An In atom (with a share of the trapped electrons; neighbours O at 2.17, 2.18, 2.18 and 2.24 Å; nearest metal Ga at 2.62 Å; 3.84 Å from the defect) at interstitial H (charge -1; as a hydroxyl; nearest metals Ga at 2.6 Å, Ga at 2.7 Å, Zn at 2.8 Å, In at 2.9 Å and In at 3.0 Å) in low-density amorphous InGaZnO$_4$ (5.53 g/cm³) was studied in LAK ΔSCF on r²SCAN geometries (remark: not checked against measurements; a learned potential made the glass; metals trap two of the electrons, and in HSE06 such forms are almost never as stable as charge +1; includes a lasting rearrangement of the glass; without the cell's charged background, about 0.2 eV higher per unit of positive charge), where its core-level In 3d binding-energy shift (relative to its element's mean in the defect-free film) equals -0.39 eV.